Simulation summary

Ti2Si3 (space group Pmmn) by r2SCAN → atomic volume 14.4 Å^3/atom
Sc3Ni6Ge2 (space group Im-3m) by r2SCAN+rVV10 → net magnetic moment μ 0.00 μB/atom
Cd2TeO5 (space group C2/c) by HSE06 → computed band gap Eg 2.25 eV
MnCuAs (space group Pnma) by r2SCAN → atomic volume 15.2 Å^3/atom
MnAs2O6 (space group P-31m) by HSE06 → maximum atomic magnetic moment μ_max 4.36 Bohr magnetons, net magnetization 0.00 T, E(lowest non-FM order) − E(FM) -4 meV per magnetic atom
NaPrTe2 (space group R-3m), (10-14) facet by r2SCAN → r²SCAN ΔE_ads(O) 0.75 eV, r²SCAN adsorption energy of OOH 3.79 eV, r2SCAN adsorption energy of O relative to that of OOH -3.04 eV
Ti2Ta3Mo4 (space group I4/mmm), (103) facet by r2SCAN → work function φ 3.91 eV
Sn24Ge7VTe32 (space group R3m) by r2SCAN+rVV10 → atomic volume 31.0 Å^3/atom